Computed values

Sc4Ru2GaSn [R-3m, rhombohedral] was studied in r2SCAN+SOC, where its average DOS within approximately ±0.4 eV of the Fermi level equals 0.474 states/eV per atom.
The Co_Zn defect in orthorhombic ZnSiN2 (1 in 8) was studied in MACE-MPA-0 (machine-learned potential), where its substitution energy E_sub equals 2.04 eV.
YNi4Ga2Al [R-3m] was studied in TM (remark: doubtful: it includes the strain energy of another functional's geometry), where its formation energy from the elements equals -0.52 eV/atom.
Within revTPSS, Zr5NbAu2 [P-4m2, tetragonal] (remark: doubtful: it includes the strain energy of another functional's geometry) is found to have a formation energy from the elements of -0.32 eV/atom.